Calculated properties

| crystal | case | functional | remark | transition-state energy relative to the gas-phase reactant [eV] |
|---|---|---|---|---|
| HCOOH* → HCO* + OH* on Mo(110) precovered with 10.7 O atoms/nm² | 1.12 nm² of surface per periodic cell | r²SCAN+rVV10//rev-vdW-DF2 | the same calculation in rev-vdW-DF2 missed its lab check on clean surfaces' barriers; the layer has a lower arrangement that the search missed; the barrier may be far too high, as the path may not begin at the reactant's lowest pose; counts from the reactant's rearranged layer; the top may be too high, as its layer is in a higher form than the reactant's; any barrier to entering the layer is left out | -0.87 |
| the reaction HCOOH* → HCOO* + H* on Ru(10-15) precovered with 8.9 O per nm² | 1.35 nm² cell | r²SCAN+rVV10//rev-vdW-DF2 | the same calculation in rev-vdW-DF2 missed its lab check on clean surfaces' barriers; the layer rearranges into a higher form than its reference, and a lower one may exist; the search may have missed a lower arrangement of the layer; any barrier to entering the layer is left out | -0.18 |
| the reaction Al(CH3)3* → Al(CH3)2* + CH3* on Rh(211) precovered with 7.5 CH3 per nm² | 1.07 nm² cell | RPBE//rev-vdW-DF2 | the layer rearranges into a higher form than its reference, and a lower one may exist | 2.89 |